compound; symmetry; functional; net magnetic moment μ [μB/atom]
Sr₁₆Cu₈O₁₆(BO₃)(CO₃)₇; P1; DFT-r2SCAN; 0.00
Ti₇P₄; C2/m; DFT-r2SCAN; 0.04
CoFeAlSe4; P4122; DFT-r2SCAN; 0.00
CeFe₄Al₈; I4/mmm; DFT-r2SCAN; 0.02